Calculated properties

r²SCAN+rVV10 run on α-cristobalite SiO₂(101) surface with 4.9 single silanol groups per nm², band of the Si-O stretch of OH bonded to Si (mixed with the bend of OH bonded to Si; motion of the slab's own bonds; the lower in wavenumber of 2 such; 2 modes per cell) at the reacting site before the step O-MoOCl3* + H2O → O-MoOCl2(OH)* + HCl (earlier: MoOCl4 binds at O-H and loses Cl as HCl), 1.6 nm² cell (remark: such values missed their lab check in r2SCAN+rVV10; less sure, as it couples to atoms that were held) finished: harmonic wavenumber of the lowest mode in the band = 881 cm⁻¹, harmonic wavenumber of the highest mode in the band = 900 cm⁻¹, band position in the harmonic approximation with the electric vector perpendicular to the surface = 893 cm⁻¹, ω_harm (E ∥ surface) = 888 cm⁻¹
binary-encounter-Bethe (BEB) theory on G0W0 levels//ωB97X-D3(BJ) run on gaseous Mo(NtBu)2Br, name: bromobis(tert-butylimido)molybdenum (remark: not checked against measurements) finished: k_ion (Maxwellian electrons, kBT = 2 eV) = 1.2e-15 m³/s, k_ion (Maxwellian electrons, kBT = 3 eV) = 8.7e-15 m³/s, k_ion (Maxwellian electrons, kBT = 5 eV) = 5.4e-14 m³/s, k_ion (Maxwellian electrons, kBT = 10 eV) = 2.7e-13 m³/s